Compound, Symmetry, System, measured, Functional, Remark, Result
C38-type MnAlGe, -, at 10 GPa, "MnAlGe (Cu2Sb type, P4/nmm) at ambient pressure: ordered moment = 1.7 μB (for Mn, M(I) site)", DFT (PBEsol), -, density of electronic states g(E) within roughly 0.2 eV on either side of the Fermi level 0.531 states/eV per atom; spin polarization P close to the Fermi level -53.18 %; highest spin magnetic moment among all atomic sites 1.728 μ_B
Sc2LiGa, "I4/mmm, No. 139", -, -, PET-OMAD-S (machine-learned potential), -, atomic volume 18.5 Å3/atom
K3La2YTe6, "C2/m, No. 12", -, -, DFT (PBEsol), -, atomic volume 36.6 Å3/atom
Sb2S2Te, "R3m, No. 160", -, -, r2SCAN+SOC, -, directionally averaged hole effective mass (harmonic mean) 0.304 m_0
Ra2YMoO6, "Fm-3m, No. 225", +0.75% biaxial strain in the (001) plane, -, DFT (PBEsol), -, atomic volume 15.1 Å3/atom
CdZnSSe, "R3m, No. 160", -, -, DFT (PBEsol), -, atomic volume 23.6 Å3/atom
Ni2B, "I4/mcm, No. 140", -1% biaxial strain in the (001) plane, -, LAK, -, density of electronic states g(E) within roughly 0.2 eV on either side of the Fermi level 0.558 states/eV per atom
NiSn, "P213, No. 198", -, -, BEEF-vdW, -, density of electronic states g(E) within roughly 0.2 eV on either side of the Fermi level 0.482 states/eV per atom
TaNbAsP, Pmm2, -, -, vdW-DF3-opt1, -, atomic volume 16.5 Å3/atom
MnAl, "Pm-3m, No. 221", +2% biaxial strain in the (111) plane, -, r2SCAN+SOC, -, magnetic moment per atom 1.68 μB/atom
Ba2Mn3As2O2, "I-4m2, No. 119", -, -, MACE-MPA-0 (machine-learned potential), without LO-TO splitting, highest optical phonon frequency at Γ 355 cm^-1
CsNa2As, "Fm-3m, No. 225", -, -, SCAN, -, conduction-band effective mass 0.13 m_0
TaNbCN, P-3m1, -, -, DFT (r2SCAN), -, atomic volume 11.3 Å3/atom
TiMoCu2Ge4, "P4mm, No. 99", -, -, PET-OMat-S (machine-learned potential), -, atomic volume 15.0 Å3/atom
Ba3CaSn2Bi2, "Fmmm, No. 69", -, -, hybrid DFT (HSE06), -, atomic volume 35.7 Å3/atom
Ba4BiAs3O10, "P1, No. 1", -, -, DFT (r2SCAN), -, bulk modulus B 46 GPa
ordered BaS0.5Te0.5, "R3m, No. 160", -, -, mBEEF, -, enthalpy of formation -1.98 eV per atom
Na3MoO3F3, "R3, No. 146", -, -, mTASK, -, calculated energy gap 5.28 eV
Ta4Pd, "I4/mmm, No. 139", -, -, HSE12s, without LO-TO splitting, highest optical phonon frequency at Γ 191 cm^-1
KNaCdSe2, I-4m2, on the lattice of KNaCdTe2, -, DFT (PBEsol), doubtful, mean clamped-ion dielectric constant 5.312; n_∞ (orientational average) 2.305
IrPt, "P4/mmm, No. 123", -, -, DFT (LDA), doubtful, avg. Fermi velocity v_F 4.202 10⁵ m/s
TiMoSi2C4, "P3m1, No. 156", -, -, DFT (r2SCAN), -, density of electronic states g(E) within roughly 0.2 eV on either side of the Fermi level 0.224 states/eV per atom
CsRbScInO4, P2/m, -, -, mTASK, -, conduction-band effective mass 0.43 m_0
RbNaS, "P4/nmm, No. 129", +1% uniaxial strain along [001], -, PET-MAD-S 1.6 (machine-learned potential), -, Tr(κ_L)/3 at 300 K 1.848 W/mK; κ_lat ⊥ c at 300 K 2.097 W/mK; c-axis lattice thermal conductivity at 300 K 1.351 W/mK; direction-averaged lattice contribution to the thermal conductivity at 300 K with every element isotopically pure 1.853 W/mK